crystal & symmetry & system & observed & functional & remark & calculated band gap [eV] \\
\hline
Mg$_3$CdZn$_3$O$_7$ & R3m, rhombohedral & +2.4% biaxial strain in the (0001) plane, other dimensions held & - & r2SCAN meta-GGA & - & 1.1 \\
C$_{12}$H$_{12}$N$_2$S$_2$ & P$\bar{1}$, triclinic & at 3 GPa & - & HSE12s & - & 3.1 \\
rhombohedral Sb$_2$Se$_3$ & - & - & Sb2Se3 (Pnma): band gap 1.2 eV (300 K) & HSE06 hybrid DFT & - & 0.3 \\
Cu2MgCl4 & C2 & - & - & PBEsol0 & - & 4.1 \\
RbCoO2 & P63/mmc & - & - & HSE06 hybrid DFT & - & 3.8 \\
Cu$_4$Si & I4/m, tetragonal & -0.5% uniaxial strain along [110] & - & HSE12 & - & 0.0 \\
CaGaGe & P6$_3$/mmc, hexagonal & - & - & WC & - & 0.0 \\
monoclinic Pt$_3$Si & - & - & - & HSE06 hybrid DFT & - & 0.0 \\
Te & P3$_1$21, trigonal & -1.2% uniaxial strain along [0001] & unstrained Te (hexagonal, P3121): band gap 0.33 eV & r2SCAN meta-GGA & - & 0.6 \\
Cu$_2$ZnSiS$_4$ & Ama2, orthorhombic & - & Cu2ZnSiS4 (orthorhombic, wurtzite-derived, Pmn21): band gap 3.04 eV & r²SCAN0 & - & 3.4 \\
Cd$_4$Pd$_2$GaAl & P$\bar{6}$m2, hexagonal & - & - & DFT (PBEsol) & - & 0.0 \\
Ba$_2$Y$_2$O$_5$ & P2$_1$/c, monoclinic & - & - & HSE06 hybrid DFT & doubtful: the cell's symmetry or starting geometry may have kept it from a lower structure & 4.2 \\
MgMnRh2 & Fm-3m & - & - & HSE06 hybrid DFT & not the ground state & 0.0 \\
Ba3SrNb2O9 & P-3m1 & +2.4% uniaxial strain along [11-20], other dimensions held & - & B3PW91 & - & 4.7 \\
Ti$_8$Ir$_3$Ag & P4/mmm, tetragonal & on the lattice of Ti8Co3Ag & - & HSE06 hybrid DFT & - & 0.0 \\
WCrO6 & - & sheet, on the lattice of WMoO6 & - & r2SCAN meta-GGA & doubtful & 0.8 \\